First-principles data

r²SCAN+rVV10 run on InP (110) surface, no adsorbates, etch step *InCl2 + Cl2(g) → *InCl2-Cl + Cl (on 1 P), where Cl is shared with In (Cl2 splitting its Cl-Cl bond; once the site has reacted with 2 Cl2), periodic surface cell, 1.47 nm² in area (remark: the reference surface relaxed to a lower form) finished: new In–Cl bond length in the product = 2.55 Å